DFT results

transition-state theory on r2SCAN+rVV10 predicts that the reaction O-H* + Ru(dmpd)2 → O-Ru(dmpd)* + Hdmpd (Ru(dmpd)2 = bis(2,4-dimethylpentadienyl)ruthenium) on methylated amorphous SiO$_2$ as a model for SiOCH, with 2.8 Si–CH$_3$ nm⁻² and 1.4 OH nm⁻² (1.45 nm² slab cell, gas phase at 10 Pa) (remark: this method missed its lab check on sticking probabilities; one patch of a glass that a learned potential made; the saddle may be that of another motion; the slab may have a lower form) has a Arrhenius activation energy of the reaction from the adsorbed state (250 °C) of 1.31 eV, a log10 of the prefactor of the reaction from the adsorbed state in s⁻¹ (250 °C) of 13.5, a log10 of the rate constant of the reaction from the adsorbed state in s⁻¹ (250 °C) of 1.0, a log10 of the reverse rate constant in s⁻¹ (250 °C) of 3.7 and a log10 of the reaction probability per collision (250 °C) of -9.5.

transition-state theory on ωB97M-V//r2SCAN+rVV10 gives the reaction Ru(tmm)(CO)3 → Ru(tmm)(CO)2* + CO (Ru(tmm)(CO)3 = tricarbonyl(trimethylenemethane)ruthenium) at a full inhibitor layer of acetic acid (bound by AcOH + NH2* → C2H3O2* + NH3; 4.3 per nm²), less one molecule per cell, on amorphous Si3N4 with 4.3 NH2 and 4.3 NH per nm² (1.16 nm² cell, gas at 10 Pa) (remark: not checked against measurements; its edge-sharing tetrahedra may be unusually reactive; one patch of a glass that a learned potential made; the slab has a lower form; with estimated vibrations) a Arrhenius activation energy of the reaction from the adsorbed state (250 °C) of 1.53 eV, a log10 of the rate constant of the reaction from the adsorbed state in s⁻¹ (250 °C) of -1.3, a log10 of the reverse rate constant in s⁻¹ (250 °C) of 6.5 and a log10 of the reaction probability per collision (250 °C) of -13.0.

transition-state theory on rev-vdW-DF2//r2SCAN+rVV10 predicts that the reaction [C6H6N]* + Mo(cht)(CO)3 → [C6H6N]Mo(cht)(CO)2* + CO (Mo(cht)(CO)3 = tricarbonyl(cycloheptatriene)molybdenum) at a full inhibitor layer of aniline (bound by aniline + OH* → C6H6N* + H2O; 4.5 per nm²) on amorphous Al2O3 with 7.2 OH per nm² (1.11 nm² cell, gas at 10 Pa) (remark: not checked against measurements; from a constrained structure, not a true saddle; one patch of a glass that a learned potential made; the slab has a lower form; with estimated vibrations) has a Arrhenius activation energy of the reaction from the adsorbed state (250 °C) of 5.95 eV, a log10 of the rate constant of the reaction from the adsorbed state in s⁻¹ (250 °C) of -45.5 and a log10 of the reaction probability per collision (250 °C) of -59.5.

transition-state theory on optB88-vdW//r2SCAN+rVV10 predicts that the reaction AlEt3 → AlEt2* + Et* (AlEt3 = triethylaluminium) at a full inhibitor layer of aniline (bound by aniline → C6H6N* + ½ H2; 2.0 per nm²) on W(110) (clean surface) (1.48 nm² slab cell, gas phase at 10 Pa) (remark: not checked against measurements; with estimated vibrations) has a Arrhenius activation energy of the reaction from the adsorbed state (250 °C) of 0.63 eV, a log10 of the rate constant of the reaction from the adsorbed state in s⁻¹ (250 °C) of 7.0, a log10 of the reverse rate constant in s⁻¹ (250 °C) of 4.6 and a log10 of the reaction probability per collision (250 °C) of 0.0.